Sc4RuCu2Ga in R-3m, neutral gallium-on-scandium antisite defect (next to 4 Cu, 1 Ga, 3 Ru and 6 Sc), 32-atom cell, from the pure elements by DFT (r2SCAN) → defect formation energy 0.61 eV
Y3ScO6 in Cmc21, neutral Sc-on-Y antisite (6-fold site), 40-atom cell, from the pure elements by DFT (PBEsol) → defect formation energy 0.31 eV
Ba2Bi2O2Te3 in C2/m, neutral interstitial tellurium, 27-atom cell, from the pure elements by DFT (PBEsol) → defect formation energy 2.09 eV
HfPdZn2 in F-43m, neutral Zn vacancy (next to 4 Pd and 4 Zn), 32-atom cell, from the pure elements by hybrid DFT (HSE06) (remark: doubtful: it includes the strain energy of another functional's geometry) → defect formation energy 2.44 eV
TaPt2S2Se4 in P3m1, neutral tantalum-on-platinum antisite defect (next to 3 S and 3 Se), 36-atom cell, from the pure elements by vdW-DF-cx (remark: doubtful: it includes the strain energy of another functional's geometry) → defect formation energy -1.03 eV
TaMo2ReSe8 in Pmm2, neutral molybdenum vacancy (site 1 of 2), 24-atom cell, from the pure elements by PET-OMat-S (machine-learned potential) (remark: doubtful: it includes the strain energy of another functional's geometry) → defect formation energy 3.88 eV
ordered Sn0.8Ge0.2S0.2Se1.8 in P1, neutral interstitial sulfur, 30-atom cell, from the pure elements by HSE06+D3(BJ) (remark: doubtful: it includes the strain energy of another functional's geometry) → defect formation energy 0.49 eV
Mg2Zn5Te7 in Imm2, neutral magnesium vacancy, 28-atom cell, from the pure elements by DFT (r2SCAN) → defect formation energy 3.82 eV
Cs2BaSn2Te4 in C2/m, neutral tin vacancy, 27-atom cell, from the pure elements by AM05 (remark: doubtful: it includes the strain energy of another functional's geometry) → defect formation energy 1.96 eV
Mg3Cd3S2Se4 in Cm, neutral Se vacancy (site 4 of 4), 36-atom cell, from the pure elements by DFT-LDA (remark: doubtful: it includes the strain energy of another functional's geometry) → defect formation energy 3.68 eV
Pd7Ag6 in R-3m, neutral silver vacancy (8-fold site), 52-atom cell, Pd-rich by TM (remark: doubtful: it includes the strain energy of another functional's geometry) → defect formation energy 1.65 eV
BaSrMgTaO6 in F-43m, neutral oxygen vacancy, 40-atom cell, from the pure elements by DFT (PBEsol) → defect formation energy -0.08 eV